Simulation summary

## AlOBr [Pca2$_1$]
hybrid DFT (HSE06) results
calculated minimum vertical gap between the valence and conduction bands: 4.38 eV
calculated band gap including spin-orbit coupling: 4.30 eV

## IrYCa [C2/m]
DFT (r2SCAN) results
formation energy from the elements: -0.6 eV/atom

## Co$_2$TaTi$_3$ [P4/mmm]
DFT (r2SCAN) results
imaginary part of the dielectric constant due to interband transitions at 0.5 eV: 63
imaginary part of the dielectric constant due to interband transitions at 0.75 eV: 48
imaginary part of the dielectric constant due to interband transitions at 1 eV: 37
imaginary part of the dielectric constant due to interband transitions at 1.25 eV: 29
imaginary part of the dielectric constant due to interband transitions at 1.5 eV: 26
imaginary part of the dielectric constant due to interband transitions at 2 eV: 22

## NiKRbH$_6$ [P3m1]
r2SCAN+rVV10 shifted to the HSE06 gap results
n(0): 1.80
high-frequency dielectric constant ε$_∞$: 3.22
refractive index at a wavelength of 589 nm: 1.85
birefringence Δn at long wavelengths: 0.038
birefringence Δn at 589 nm: 0.048
Abbe value: 18

## Rb2Mn2US6 [C2/m]
r2SCAN+rVV10 results
N(E$_F$) with SOC: 0.16 per eV per atom

## La$_4$Ca$_3$O$_9$ [R3]
DFT (r2SCAN) results
electron density-of-states effective mass: 0.71 mₑ
300 K effective density of conduction-band states N$_C$: 1.5e+19 cm^-3
energy separation to the next conduction band: 0.71 eV
hole eff. mass: 3.8 mₑ
effective hole mass for density of states calculations: 4.5 mₑ
effective density of states at the valence band edge at room temperature: 2.4e+20 cm^-3

## Pt$_2$Rh$_2$NiCo$_4$ [C2/m]
DFT (r2SCAN) results
saturation magnetization: 1.18 T
degree of spin polarisation at the Fermi energy: -63 %

## La$_3$Se$_4$O$_{12}$F [P6$_3$mc]
DFT (r2SCAN) results
La 5d electron count per atom (filled states): 1.0
VBM-referenced center of mass of the occupied La 5d partial DOS: -3.03 eV
La 4f electron count per atom (filled states): 0.2
VBM-referenced center of mass of the occupied La 4f partial DOS: -1.99 eV
Se 4p electron count per atom (filled states): 2.1
VBM-referenced center of mass of the occupied Se 4p partial DOS: -4.36 eV

## Lu$_2$Ca [Fd$\bar{3}$m]
DFT (r2SCAN) results
magnetic moment per atom: 0.2 Bohr magnetons per atom

## PuBiK$_2$S$_4$ [P2/m]
r2SCAN+rVV10 results
ΔE$_{hull}$: 0.0 meV/atom
cohesive energy: 4.02 eV/atom
ρ: 5.10 g/cm3
formation energy with SOC: -1.412 eV/atom

## KLa(NH2)4 [C2/c]
r2SCAN shifted to the HSE06 gap results
direct optical absorption onset E$_{onset}$ at 1 μm⁻¹: 4.36 eV
calculated absorption onset relative to the band gap: 0.34 eV
direct optical absorption onset E$_{onset}$ at 10 μm⁻¹: 5.41 eV
direct absorption coefficient at 589 nm: 0.00 per μm
ideal solar cell efficiency η (thickness L = 0.5 μm, direct absorption): 0.0 %

## Ce2Pt8P [Amm2]
DFT (r2SCAN) results
Ce 5d PDOS at E$_F$ (states/eV/Ce atom): 0.26
Ce 4f PDOS at E$_F$ (states/eV/Ce atom): 1.82
Pt 5d PDOS at E$_F$ (states/eV/Pt atom): 0.29
P 3p PDOS at E$_F$ (states/eV/P atom): 0.20

## Pt$_2$Ni$_6$Ge [C2/m]
DFT (r2SCAN) results
Ni 3d electron count per atom (filled states): 8.8
occupied Ni 3d band centre relative to E$_F$: -2.07 eV
Pt 5d electron count per atom (filled states): 9.0
occupied Pt 5d band centre relative to E$_F$: -3.81 eV
Ge 4s electron count per atom (filled states): 1.4
occupied Ge 4s band centre relative to E$_F$: -9.99 eV

## SnAlZr$_4$ [I422]
DFT (r2SCAN) results
size of the Al NMR quadrupolar coupling C$_Q$: 9.42 MHz
highest nuclear quadrupole resonance frequency of aluminum: 2.83 MHz
principal EFG component V$_{zz}$ at the Sn site: 10.3 ×10²¹ V/m²
η of the EFG at Sn: 0.00

## Ag$_2$La$_4$N [C2/m]
DFT (r2SCAN) results
cell volume per atom: 27 Å³ per atom

## ScGe$_2$ [I4$_1$/amd]
DFT (r2SCAN) results
average net Bader charge per Sc atom: 1.51 e
average net Bader charge per Ge atom: -0.75 e

## Mg2Ni2H5 [P4/mmm]
DFT (r2SCAN) results
Ni 3d electron count per atom (filled states): 9.1
occupied Ni 3d band centre relative to E$_F$: -2.61 eV
H 1s electron count per atom (filled states): 1.4
occupied H 1s band centre relative to E$_F$: -7.27 eV

## KGeTaS5 [P-1]
DFT (r2SCAN) results
C$_{44}$: 10.9 GPa
C$_{55}$: 17.9 GPa
C$_{66}$: 12.5 GPa
C$_{14}$: 2.1 GPa
C$_{15}$: -5.7 GPa
C$_{16}$: -2.0 GPa

## Tl6SBr4 [P4/mnc]
r2SCAN+rVV10 results
C$_{11}$: 31.0 GPa
C$_{12}$: 13.3 GPa
C$_{13}$: 12.7 GPa
C$_{33}$: 43.2 GPa
C$_{44}$: 11.2 GPa
C$_{66}$: 13.3 GPa

## Sn$_4$Al$_2$Ba$_3$ [C2/m]
hybrid DFT (HSE06) results
calculated electronic band gap: 0.0 eV

## Ag$_2$Pt$_3$Ba$_8$ [C2/m]
DFT (r2SCAN) results
formation energy from the elements: -0.5 eV/atom

## triclinic WO3 [P-1]
r2SCAN shifted to the HSE06 gap results
n(0): 2.28
high-frequency dielectric constant ε$_∞$: 5.18
refractive index at a wavelength of 589 nm: 2.38
birefringence Δn at long wavelengths: 0.106
birefringence Δn at 589 nm: 0.142
Abbe value: 16
experiment: WO3 (P21/c): refractive index 2.5 (single crystal, 298 K, mean of principal indices, modified Chaulnes method), electronic permittivity 5 (300 K), size of the birefringence 0.42 (single crystal, 298 K, maximum birefringence, modified Chaulnes method)

## β-AuTi$_3$
DFT (r2SCAN) results
electronic density of states at the Fermi level N(E$_F$): 0.85 per eV per atom

## Li2CdSnS4 [Pmn21]
DFT (r2SCAN) results
principal EFG component V$_{zz}$ at the Li site: -0.022 ×10²¹ V/m²
η of the EFG at Li: 0.78
size of the Li NMR quadrupolar coupling C$_Q$: 0.021 MHz
highest nuclear quadrupole resonance frequency of lithium: 0.012 MHz
principal EFG component V$_{zz}$ at the Cd site: 1.38 ×10²¹ V/m²
η of the EFG at Cd: 0.32

## NaMgNpCl6 [P-31c]
r2SCAN+U results
size of the Mg NMR quadrupolar coupling C$_Q$: 0.195 MHz
highest nuclear quadrupole resonance frequency of magnesium: 0.059 MHz
principal EFG component V$_{zz}$ at the Cl site: -5.17 ×10²¹ V/m²
η of the EFG at Cl: 0.35
size of the Cl NMR quadrupolar coupling C$_Q$: 10.2 MHz
highest nuclear quadrupole resonance frequency of chlorine: 5.21 MHz

## PuAuBi$_2$O$_8$ [P$\bar{1}$]
DFT (r2SCAN) results
absolute value of the spin moment μ$_S$ at the Pu site (SOC included): 0.91 μ_B
net spin moment with SOC: 0.94 μB per formula unit

## AuPd$_4$La$_2$Si$_3$ [P$\bar{4}$m2]
DFT (r2SCAN) results
imaginary part of the dielectric constant due to interband transitions at 0.5 eV: 77
imaginary part of the dielectric constant due to interband transitions at 0.75 eV: 49
imaginary part of the dielectric constant due to interband transitions at 1 eV: 28
imaginary part of the dielectric constant due to interband transitions at 1.25 eV: 22
imaginary part of the dielectric constant due to interband transitions at 1.5 eV: 15
imaginary part of the dielectric constant due to interband transitions at 2 eV: 13

## SnCo$_2$Zr$_2$ [Cmmm]
DFT (r2SCAN) results
remark: metallic, and in good metals electrons carry most of the heat
K/G: 2.00
longitudinal wave velocity: 5.08 km/s
transverse elastic wave velocity v$_t$: 2.78 km/s
mean sound speed: 3.10 km/s
θ$_D$: 355 K
minimum lattice thermal conductivity κ$_{min}$: 0.87 W m⁻¹ K⁻¹

## Mn$_2$TlRb$_3$Cl$_9$ [P$\bar{3}$m1]
r2SCAN+U+rVV10 results
cell volume per atom: 28 Å³ per atom

## SnFeMgLaO$_6$ [Pc]
r2SCAN+U results
B$_0$: 173 GPa

## ZnNi$_3$Fe [C2/m]
DFT (r2SCAN) results
formation energy from the elements: -0.1 eV/atom

## Zn$_3$Sr$_2$F$_{10}$ [C2/m]
DFT (r2SCAN) results
formation energy from the elements: -3.2 eV/atom